{"compound": "a-InGaZnO₄ obtained at a quenching rate of 3 K ps⁻¹", "system": "In atom (with a share of the trapped electrons; neighbours O at 2.19, 2.24, 2.29 and 2.33 Å; H at 1.96 Å; nearest metal In at 2.93 Å; 1.81 Å from the defect) at an O vacancy holding one H (charge -1; as H on metal; the missing O was bonded to 2 In and 1 Zn; nearest metals In at 1.8 Å, In at 1.8 Å, Zn at 2.0 Å, Ga at 3.0 Å and Ga at 3.4 Å)", "method": "LAK on r2SCAN geometries", "remark": "such values missed their lab check, which had only other elements; a learned potential made the glass; metals trap two of the electrons, and in HSE06 such forms are almost never as stable as charge +1", "quadrupole coupling C_Q of ¹¹⁵In [MHz]": 142, "field-gradient asymmetry η": 0.37}